DFT results

| Compound | Symmetry | Method | Result |
|---|---|---|---|
| Ca3TlN | Pm-3m, no. 221 | DFT (r2SCAN) | interband contribution to ε2 at 0.5 eV 18; interband contribution to ε2 at 0.75 eV 14; interband contribution to ε2 at 1 eV 7.3; interband contribution to ε2 at 1.25 eV 5.3; interband contribution to ε2 at 1.5 eV 4.8; interband contribution to ε2 at 2 eV 5.3 |
| IrAgGa4 | Cmmm, no. 65 | DFT (r2SCAN) | interband contribution to ε2 at 3 eV 12; interband contribution to ε2 at 5 eV 10 |
| TaZn2Ga4 | I4/mmm, no. 139 | DFT (r2SCAN) | interband contribution to ε2 at 3 eV 22; interband contribution to ε2 at 5 eV 9.5 |
| CaMgAuZn | F-43m, no. 216 | DFT (r2SCAN) | interband contribution to ε2 at 0.5 eV 106; interband contribution to ε2 at 0.75 eV 63; interband contribution to ε2 at 1 eV 25; interband contribution to ε2 at 1.25 eV 12; interband contribution to ε2 at 1.5 eV 7.8; interband contribution to ε2 at 2 eV 4.2 |
| Hf2Zr2Ti3 | C2/m, no. 12 | DFT (r2SCAN) | interband contribution to ε2 at 3 eV 16; interband contribution to ε2 at 5 eV 7.3 |
| CaRhPd | Imma, no. 74 | DFT (r2SCAN) | interband contribution to ε2 at 3 eV 9.1; interband contribution to ε2 at 5 eV 5.1 |
| Li3Ba2MgBi4 | P-4m2, no. 115 | r2SCAN+rVV10 | interband contribution to ε2 at 3 eV 17; interband contribution to ε2 at 5 eV 5.7 |
| La6CoRh2Pd | R3, no. 146 | DFT (r2SCAN) | interband contribution to ε2 at 3 eV 14; interband contribution to ε2 at 5 eV 5.9 |
| TiNbAl | P63/mmc | DFT (r2SCAN) | interband contribution to ε2 at 0.5 eV 62; interband contribution to ε2 at 0.75 eV 50; interband contribution to ε2 at 1 eV 39; interband contribution to ε2 at 1.25 eV 33; interband contribution to ε2 at 1.5 eV 33; interband contribution to ε2 at 2 eV 25 |
| Y2ScCu | P4mm, no. 99 | DFT (r2SCAN) | interband contribution to ε2 at 3 eV 7.1; interband contribution to ε2 at 5 eV 6.6 |
| Sr2CaMg5 | I4/mmm | DFT (r2SCAN) | interband contribution to ε2 at 3 eV 4.7; interband contribution to ε2 at 5 eV 1.7 |
| Ag4ZnGa7 | P-3m1, no. 164 | DFT (r2SCAN) | interband contribution to ε2 at 3 eV 11; interband contribution to ε2 at 5 eV 2.9 |
| La2IrB10 | Pbam, no. 55 | DFT (r2SCAN) | interband contribution to ε2 at 3 eV 9.4; interband contribution to ε2 at 5 eV 8.3 |
| Y3ZnC | Pnma | DFT (r2SCAN) | interband contribution to ε2 at 3 eV 11; interband contribution to ε2 at 5 eV 5.1 |
| Hf6IrSn2 | P-62m | DFT (r2SCAN) | interband contribution to ε2 at 3 eV 12; interband contribution to ε2 at 5 eV 10 |
| LaAgIn | Imm2, no. 44 | DFT (r2SCAN) | interband contribution to ε2 at 3 eV 8.5; interband contribution to ε2 at 5 eV 5.6 |
| Sr2Pd3ZnGa4 | P-4m2, no. 115 | DFT (r2SCAN) | interband contribution to ε2 at 3 eV 4.9; interband contribution to ε2 at 5 eV 5.1 |
| Y6Bi2TeSe3 | C2/m, no. 12 | r2SCAN+rVV10 | interband contribution to ε2 at 0.5 eV 35; interband contribution to ε2 at 0.75 eV 16; interband contribution to ε2 at 1 eV 9.0; interband contribution to ε2 at 1.25 eV 16; interband contribution to ε2 at 1.5 eV 8.9; interband contribution to ε2 at 2 eV 6.6 |
| LaYPdAg | F-43m | DFT (r2SCAN) | interband contribution to ε2 at 3 eV 8.7; interband contribution to ε2 at 5 eV 7.1 |
| CuPtAsSe2 | Cmc2_1, no. 36 | DFT (r2SCAN) | interband contribution to ε2 at 0.5 eV 4.9; interband contribution to ε2 at 0.75 eV 12; interband contribution to ε2 at 1 eV 19; interband contribution to ε2 at 1.25 eV 17; interband contribution to ε2 at 1.5 eV 18; interband contribution to ε2 at 2 eV 18 |
| Zr5Ru6In | Immm | DFT (r2SCAN) | interband contribution to ε2 at 3 eV 23; interband contribution to ε2 at 5 eV 15 |
| ScZr2Ni9 | P4/mmm, no. 123 | DFT (r2SCAN) | interband contribution to ε2 at 3 eV 26; interband contribution to ε2 at 5 eV 7.6 |
| CuAg2Zn | Imm2, no. 44 | DFT (r2SCAN) | interband contribution to ε2 at 0.5 eV 84; interband contribution to ε2 at 0.75 eV 62; interband contribution to ε2 at 1 eV 30; interband contribution to ε2 at 1.25 eV 13; interband contribution to ε2 at 1.5 eV 6.6; interband contribution to ε2 at 2 eV 2.5 |
| Ba2PdAu2 | C2/m, no. 12 | DFT (r2SCAN) | interband contribution to ε2 at 3 eV 7.5; interband contribution to ε2 at 5 eV 4.5 |
| iridium (Ir) | R-3m, no. 166 | DFT (r2SCAN) | interband contribution to ε2 at 3 eV 28; interband contribution to ε2 at 5 eV 7.1 |
| La2GeSi | Amm2, no. 38 | DFT (r2SCAN) | interband contribution to ε2 at 0.5 eV 30; interband contribution to ε2 at 0.75 eV 24; interband contribution to ε2 at 1 eV 21; interband contribution to ε2 at 1.25 eV 18; interband contribution to ε2 at 1.5 eV 18; interband contribution to ε2 at 2 eV 16 |
| RhAu6Zn12 | R-3m, no. 166 | DFT (r2SCAN) | interband contribution to ε2 at 0.5 eV 67; interband contribution to ε2 at 0.75 eV 73; interband contribution to ε2 at 1 eV 47; interband contribution to ε2 at 1.25 eV 40; interband contribution to ε2 at 1.5 eV 35; interband contribution to ε2 at 2 eV 29 |
| ScFePd6 | Fm-3m, no. 225 | DFT (r2SCAN) | interband contribution to ε2 at 0.5 eV 32; interband contribution to ε2 at 0.75 eV 37; interband contribution to ε2 at 1 eV 37; interband contribution to ε2 at 1.25 eV 35; interband contribution to ε2 at 1.5 eV 27; interband contribution to ε2 at 2 eV 28 |
| Ag6Ga2Al | P-1, no. 2 | DFT (r2SCAN) | interband contribution to ε2 at 3 eV 8.4; interband contribution to ε2 at 5 eV 3.7 |
| ZrFe4Ni | F-43m, no. 216 | DFT (r2SCAN) | interband contribution to ε2 at 3 eV 13; interband contribution to ε2 at 5 eV 9.8 |
| Ca2Ir2Si | C2/c, no. 15 | DFT (r2SCAN) | interband contribution to ε2 at 3 eV 12; interband contribution to ε2 at 5 eV 6.3 |
| Ag2HgGeTe2Se2 | Fmm2 | r2SCAN+rVV10 | interband contribution to ε2 at 3 eV 5.9; interband contribution to ε2 at 5 eV 6.6 |